First-principles data

crystal; space group; case; theory; remark; result
InGaZnO4; P2/m; Cr on Ga's site, Ga and Zn ordered in rows, charge +2, spin 1/2, about Cs symmetry, nucleus: Cr with 5 O at 1.63 to 2.15 Å, part of the defect and with the most spin; r²SCAN on HSE06 geometries; not checked against measurements; nuclear quadrupole coupling e²qQ/h of ⁵³Cr -26.9 MHz
surface reaction SiH2_ads → SiH_ads + H_ads on C54-type TiSi2(131) terminated by both Si and Ti atoms (axis convention a < b < c); -; -; harmonic transition-state theory on optB88-vdW//rev-vdW-DF2; the same calculation in rev-vdW-DF2 missed its lab check on barriers; "log10(k1/s⁻¹), forward step, T = 200 °C 10.2; log10(k1/s⁻¹), forward step, T = 300 °C 10.7; log10(k1/s⁻¹), forward step, T = 400 °C 11.2; log10(k_rev/s⁻¹) at 300 °C, per site at unit coverages 10.6"
gaseous SiH3Et; -; name: ethylsilane; binary-encounter-Bethe (BEB) theory on Hartree-Fock orbitals with an ωB97M-V threshold; not checked against measurements; "total electron-impact ionization cross section at 100 eV 9.39 Å²; total electron-impact ionization cross section at 200 eV 7.22 Å²; total electron-impact ionization cross section at 500 eV 4.12 Å²; total electron-impact ionization cross section at 1000 eV 2.47 Å²"
ZnO (P63mc) with Ti on 2.08% of the Zn sites (8.8×10²⁰ cm⁻³); -; periodic array of neutral dopants, at the undoped r2SCAN lattice, no spin-orbit coupling; r2SCAN meta-GGA; not checked against measurements; "change in VBM energy due to doping, with the host atom cores as reference -0.016 eV; Bloch character retained by the valence band edge 85 %; titanium character of the valence band edge 0.1 %; ΔE_CBM (doped minus undoped, host cores aligned) -0.023 eV; unfolded spectral weight of the conduction band minimum 99 %; fraction of the conduction band edge state on titanium 0.6 %"
isolated neutral As–As diatomic system; -; lowest unrestricted SCF solution located; scalar-relativistic r²SCAN; -; "⟨S^2⟩ at 0.6 Å separation 2.04; ⟨S^2⟩ at 0.7 Å separation 0.00; ⟨S^2⟩ at 0.8 Å separation 0.00; ⟨S^2⟩ at 0.9 Å separation 0.00; ⟨S^2⟩ at 1 Å separation 0.00; ⟨S^2⟩ at 1.1 Å separation 0.00"
4H-silicon carbide; -; defect pair of N replacing C and O replacing C (NC–OC), 4H polytype, charge 0, spin 1/2, on the hexagonal site of C and the quasi-cubic site of C, about Cs symmetry, nucleus: C with 4 Si at 1.87 Å, 1.87 Å from the atom with the most spin, mean of 2 alike; r²SCAN on HSE06 geometries; this charge is never the stable one; site spin magnetisation (Voronoi-cell integration) 0.036 electrons
aqueous [In(H3SiO4)(OH)(H2O)4]⁺; -; "octahedral, singlet, ligand bound by 1 O, protonated at O ×3; ligand, in any protonation state: silicate"; B3LYP-D4/C-PCM with no outer waters; -; "In–O(ligand) bond length 2.083 Å; In–OOH distance 2.049 Å; shortest indium–water bond length 2.273 Å; maximum In–O distance to coordinated water 2.296 Å"
Y-doped t-HfO2 (P42/nmc, 6.25% cation substitution, 1.56% of O sites vacant for charge compensation, dopants filling successive cation planes normal to the polar-phase c axis); -; Hf30Y2O63 periodic cell, no epitaxial constraint, relaxed lattice; r2SCAN meta-GGA; "the same calculation in r2SCAN+rVV10 missed its lab check; the tetragonal cell is distorted, and is tetragonal only on average; the cell is held, and may deform if free"; "mean static dielectric constant at fixed strain 53.9; lowest principal static dielectric constant at constant strain 20.3; intermediate principal component of the static permittivity tensor (clamped) 36.0; greatest principal value of the static relative permittivity tensor at zero strain change 105.3"
amorphous In-Ga-Zn oxide (In:Ga:Zn = 3:1:1); -; "11 O atoms (those within 4 Å of the defect) at interstitial H (charge -1; as H on metal; nearest metals In at 1.8 Å, Zn at 1.9 Å, Ga at 2.7 Å, In at 2.9 Å and In at 3.3 Å)"; r2SCAN meta-GGA; "not checked against measurements; a learned potential made the glass; usually not the lowest form at this charge; without the cell's charged background, about 0.2 eV higher per unit of positive charge"; mean initial-state O 1s core-level shift (CLS) in binding energy vs. the same atoms without the defect -0.09 eV
hexagonal CaPd2Al3; P6/mmm; relaxed using the r2SCAN functional; PBEsol + Boltzmann transport with a constant mean free path; the same calculation in r2SCAN missed its lab check; "apparent carrier concentration from the magnitude of the mean Hall coefficient at 295 K 9.81 ×10²² cm⁻³; Hall mobility at 295 K divided by the mean free path in nm 0.371 cm² V⁻¹ s⁻¹"
gaseous AsCl; -; name: arsenic monochloride; B2GP-PLYP-D3(BJ)//ωB97X-D3(BJ); not checked against measurements; "vertical IE 9.00 eV; adiabatic ionization potential 8.91 eV; VEA 1.08 eV; EA_ad 1.24 eV; vertical detachment energy (VDE) of the anion 1.33 eV"
amorphous Al2O3 surface bearing 7.2 OH groups per nm²; -; "reaction C5H7O2* + H2 → Hacac + H* at a full inhibitor layer of acetylacetone (enol) (bound by Hacac + OH* → C5H7O2* + H2O; 3.6 per nm²), 1.11 nm² surface unit cell"; r²SCAN+rVV10; "one patch of a glass that a learned potential made; the slab has a lower form"; product-state length of the newly formed H–Al bond 1.76 Å
gallium(III) nitride; -; F replacing N (FN), charge +1, spin 1/2, about Cs symmetry, nucleus: F with 3 Ga at 2.05 to 2.07 Å, part of the defect, 2.67 Å from the atom with the most spin; PBEsol on HSE06 geometries; "this charge is never the stable one; in a test radical the isotropic part was over 25% off the all-electron value"; "isotropic ¹⁹F hyperfine coupling constant 1461 MHz; b(¹⁹F) in A∥ = a + 2b 77.5 MHz"
Mo(110), with half a layer of O in threefold hollows (2×1); -; "Si atom (in C3H9Si; bonded to 3 C, and to O of the surface) of reacted SiMe3(OEt) (split into C3H9Si (on O) and C2H5O (on Mo)), coverage 0.89 per nm²"; r²SCAN ΔSCF on r²SCAN+rVV10 geometries; "not checked against measurements; other products may be lower"; "core-level Si 2p3/2 binding-energy shift (relative to Si bonded to O and 3 C in gaseous SiMe3(OEt), after adding the adsorbate-free surface's work function) -0.04 eV; initial-state part of the Si 2p3/2 shift (relative to Si bonded to O and 3 C in gaseous SiMe3(OEt), after adding the adsorbate-free surface's work function) 1.74 eV; final-state (screening) part of the Si 2p3/2 shift (relative to Si bonded to O and 3 C in gaseous SiMe3(OEt), after adding the adsorbate-free surface's work function) -1.78 eV"
the reaction MoO(NH)(OH)Cl* → Mo(NH)(OH)Cl* + O* on Mo/N-terminated β-Mo2N(001); -; -; r²SCAN+rVV10//rev-vdW-DF2; this method puts whole depositions too far uphill; ΔrE for separately adsorbed species 1.00 eV
w-CoO(0001) with a bridging OH density of 5.7 × 10¹⁴ cm⁻² (Co native oxide model); -; "reaction O-H* + HfCl4 → O-HfCl3* + HCl at a full inhibitor layer of aniline (bound by aniline + OH* → C6H6N* + H2O; 3.6 per nm²), less one molecule per cell,, 1.40 nm² surface unit cell"; rev-vdW-DF2//r²SCAN+rVV10; "not checked against measurements; this method nearly closes the oxide's gap"; reaction energy from the separated reactants to the separated products -1.18 eV
cubic rhodium silicide; P213; jump of one matrix silicon atom into an adjacent vacant silicon site, jump vector (0.18, 0.32, 0.5) in fractional coordinates, jump length 2.9 Å; RPBE + a wind-force scattering model; "the same calculation in r2SCAN missed its lab check; the scattering model may not suit this case; may be far off, as the crystal has few carriers; its sign is often wrong in transition metals"; wind effective charge–resistivity product K for current along the hop direction (negative if the atom is pushed with the electrons) 67 μΩ·cm
cubic Li2PdAl; F-43m; -; RPBE + Boltzmann transport with electron-phonon scattering; the same calculation in r2SCAN missed its lab check on Hall coefficients for a constant mean free path; "ordinary RH (295 K, B → 0) 0.755 ×10⁻¹⁰ m³/C; 295 K carrier Hall mobility (phonon scattering only) 9.5 cm² V⁻¹ s⁻¹"
amorphous In-Ga oxide (In:Ga = 2:1); -; "O atom (bonded to 1 In and 2 Ga; 2.83 Å from the defect) at interstitial H (charge +1; as a hydroxyl; nearest metals In at 2.6 Å, In at 2.6 Å, In at 2.9 Å, In at 3.2 Å and Ga at 3.4 Å)"; r2SCAN meta-GGA; "such values missed their lab check; a learned potential made the glass"; "electric quadrupole coupling constant C_Q of the O-17 nucleus 5.78 MHz; asymmetry parameter of the nuclear quadrupole interaction 0.31"
reaction Mo(s) + MoO2I2(g) → MoI2(s) + MoO2(s); -; -; r²SCAN+rVV10//rev-vdW-DF2; this method missed its lab check, putting depositions too far uphill; "reaction energy without zero-point or thermal corrections -3.13 eV; thermodynamic driving force as ΔG of reaction at 200 °C, each gas at 1 bar -1.92 eV; thermodynamic driving force as ΔG of reaction at 300 °C, each gas at 1 bar -1.68 eV; thermodynamic driving force as ΔG of reaction at 400 °C, each gas at 1 bar -1.45 eV"
reaction Ru(cymene)(chd)* + O* → Ru(cyclo[C(CH(CH2)(CH3))CHCHC(CH3)CHCH])(chd)* + OH* on Ru(10-15); -; chd: 1,3-cyclohexadiene, cymene: p-cymene; rev-vdW-DF2; "this method missed its lab check; close to its periodic image, so may depend on the cell's size; the barrier may be far too high, as the path may not begin at the reactant's lowest pose"; barrier height from the separately adsorbed reactants 2.03 eV
SiO2(0001) (α-quartz, 9.7 geminal SiOH/nm²); -; etch step (*O)2SiF(OH) + HF(g) + NH3(g) → (*O)2SiF2 + H2O(g) + NH3(g) (HF replacing OH, with NH3 as the proton's relay), 1.44 nm² supercell; HSE06-D3(BJ)//r²SCAN+rVV10 with a CCSD(T) cluster correction; "r2SCAN+rVV10 missed its lab check on barriers; a higher saddle may lie on the way; the saddle covers only a later part of the step; the saddle covers only part of the step; the saddle may be that of another motion"; activation energy Ea of the reverse reaction from an intermediate 0.40 eV
polar orthorhombic (Pca21) HfO2 with Mg on 3.12% of the cation sites and compensating vacancies on 1.56% of the O sites; -; clamped to the polar phase's (111) plane at 0% biaxial strain, in its own lowest orientation, one quasi-random Hf31MgO63 cell; HSE06 on r²SCAN+rVV10 geometries; not checked against measurements; energy referenced to the polar Pca21 film 0.0 meV per formula unit
P63mc GaN containing 2.7×10²¹ cm⁻³ of Mg_Ga substitutional defects (6.25% of Ga sites); -; periodic charge-neutral doping, pristine r2SCAN lattice constants, SOC not included; LAK on r²SCAN geometries; "the same calculation in HSE06 missed its lab check; the Fermi level is uncertain"; increase in the optical gap ΔEg,opt 0.354 eV